According to r2SCAN with HSE06 band edges, the point defect O<sub>i</sub> in Pb<sub>2</sub>BO<sub>3</sub>Br [P321, no. 150] (remark: further charges may be stable) has a charge-state transition level (0/1−) referenced to the VBM of 1.21 eV, a charge-state transition level (0/1−) under the CBM of 3.07 eV, a charge-state transition level (1−/2−) referenced to the VBM of 1.38 eV and a charge-state transition level (1−/2−) under the CBM of 2.91 eV. At the r2SCAN with HSE06 band edges level, the point defect Ge<sub>Mg</sub> in Mg<sub>2</sub>GeSiN<sub>4</sub> [Pmn2<sub>1</sub>, no. 31] (in the growth environment that most promotes this defect) (remark: further charges may be stable) shows a defect formation enthalpy with the Fermi energy at midgap of 2.05 eV. According to r²SCAN, the (F<sub>i</sub> + O<sub>i</sub>) complex in zinc-blende Si<sub>0.5</sub>Ge<sub>0.5</sub> (atomically ordered alloy) has a charge-state transition level (1+/1−) referenced to the VBM of 0.20 eV. According to r2SCAN+rVV10, Y<sub>3</sub>SeBr<sub>4</sub>Cl<sub>3</sub> [P3m1, no. 156] has an Y–Cl nearest-neighbor distance of 2.65 angstrom, an Y–Se nearest-neighbor distance of 2.75 angstrom and an Y–Br nearest-neighbor distance of 2.80 angstrom. At the r²SCAN level, Ga<sub>2</sub>Rh<sub>5</sub>As(100) [Pbam, no. 55] (top layer Rh, then Rh and Ga) shows a Δz of surface Rh (positive away from the slab center) of -0.26 angstrom. According to r2SCAN+U, VCrCa<sub>2</sub>O<sub>7</sub>(010) [Cm, no. 8] (top layer Ca, then 2 O) has a calculated E<sub>g</sub>,surf of 0.34 eV. According to r2SCAN+rVV10, AuIrBa<sub>6</sub> [C2/m, no. 12] has an interlayer distance in the bulk crystal of 6.82 angstrom and a min. interlayer contact length of 4.67 angstrom. At the r2SCAN with HSE06 band edges level, the point defect v<sub>Mg</sub> in magnesium orthovanadate (Mg<sub>3</sub>V<sub>2</sub>O<sub>8</sub>) [R-3m, no. 166] (in the growth environment that most promotes this defect) (remark: further charges may be stable) shows an E<sub>f</sub>(q = +2, E<sub>F</sub> = E<sub>VBM</sub>) of 3.09 eV, an E<sub>f</sub>(q = 0, E<sub>F</sub> = E<sub>VBM</sub>) of 4.65 eV, an E<sub>f</sub>(q = -1, E<sub>F</sub> = E<sub>VBM</sub>) of 5.92 eV and an E<sub>f</sub>(q = -2, E<sub>F</sub> = E<sub>VBM</sub>) of 7.28 eV. According to r2SCAN+rVV10 with HSE06 band edges, the point defect S<sub>i</sub> in herzenbergite (stannous sulfide) (in the growth environment that most promotes this defect) (remark: further charges may be stable) has an E<sub>f</sub>(q = 0, E<sub>F</sub> = E<sub>VBM</sub>) of 2.20 eV, an E<sub>f</sub>(q = -1, E<sub>F</sub> = E<sub>VBM</sub>) of 3.49 eV and an E<sub>f</sub>(q = -2, E<sub>F</sub> = E<sub>VBM</sub>) of 4.26 eV. At the r2SCAN+rVV10 with HSE06 band edges level, the point defect V<sub>S</sub> in Cd<sub>2</sub>HgMgS<sub>4</sub> [I-42m, no. 121] (in the growth environment that most promotes this defect) shows a defect formation enthalpy with the Fermi energy at midgap of 1.93 eV. At the r2SCAN with HSE06 band edges level, the point defect V<sub>Se</sub> in Al<sub>2</sub>GeSe [I-42d, no. 122] (in the growth environment that most promotes this defect) (remark: further charges may be stable) shows an E<sub>f</sub>(q = +2, E<sub>F</sub> = E<sub>VBM</sub>) of 1.21 eV, an E<sub>f</sub>(q = +1, E<sub>F</sub> = E<sub>VBM</sub>) of 1.95 eV, an E<sub>f</sub>(q = 0, E<sub>F</sub> = E<sub>VBM</sub>) of 2.45 eV, an E<sub>f</sub>(q = -1, E<sub>F</sub> = E<sub>VBM</sub>) of 3.82 eV and an E<sub>f</sub>(q = -2, E<sub>F</sub> = E<sub>VBM</sub>) of 5.14 eV. At the r²SCAN level, K<sub>2</sub>Zn<sub>3</sub>Se<sub>4</sub>O<sub>12</sub>(100) [C2/c, no. 15] (top layer K, then Se, from the bulk band edges) shows a valence band maximum below the vacuum level of 5.49 eV.